Simulation summary

[r2SCAN on r2SCAN+rVV10 geometries] free-standing slab model of the anatase (I41/amd) TiO2 (101) surface containing 6 cation layers, 2×1 cell, bare, 2 Sc on Ti sites and 1 O vacancy per 39 Å² cell, dopants in the middle layers (remark: not checked against measurements): solution energy (taking up bixbyite Sc2O3 and giving off rutile TiO2) = 0.875 eV per Sc, magnitude of the change on doping in the vacuum-level step = 0.26 eV